When NaNdS2 in #166 is calculated with DFT-PBE, the a-axis length is 4.130 Å, the lattice constant c is 19.89 Å, the ρ is 3.922 g cm⁻³, the average nearest-neighbor distance is 2.867 Å, the shortest Nd–X distance (X in the first shell) is 2.828 Å and the longest Nd–X distance (X = first-shell neighbor) is 2.828 Å. Measurements on it find a = 4.1, c = 19.9 Å (α-NaFeO2 type, X-ray diffraction).

When W3Ag in P2/m is calculated with DFT-r2SCAN, the ρ is 16.95 g cm⁻³, the average nearest-neighbor distance is 2.683 Å, the a-axis length is 2.683 Å, the cell parameter along the b axis is 4.534 Å, the lattice constant c is 5.397 Å and the conventional unit-cell parameter β is 100.3 deg.